DFT results

Calculations on Ag1 C1 N1 Se1 in R3m, no. 160 with DFT (r2SCAN) yield a bulk modulus K of 26 GPa.
With r2SCAN+D4, we obtain for HfOS (hafnium oxysulfide) in P2_13, no. 198 a bulk modulus K of 154 GPa.
Calculations on Ba2 Ge3 Mg6 in P-62m, no. 189 with DFT (r2SCAN) yield a bulk modulus K of 42 GPa.
Calculations on thortveitite-type Mg2As2O7 in C2/m with r2SCAN+U yield a bulk modulus K of 116 GPa.